First-principles data

LDA predicts that Pt2NbHfGe2 (Pmn2_1) has a calculated band gap Eg of 0.00 eV.
vdW-DF2 gives Pd4AlHfCd2 (P4/nmm) (periodic 2/2 multilayer) a density of states within about 0.4 eV of the Fermi energy of 0.475 states/eV per atom.
LDA gives ZnNi2Fe2Ta (P-4m2) (periodic 2/2 multilayer) a net spin moment of 0.14 μB per atom.
PET-MAD-S 1.6 (machine-learned potential) predicts that AlZr2 (Cmcm) has a formation enthalpy of -0.31 eV/atom.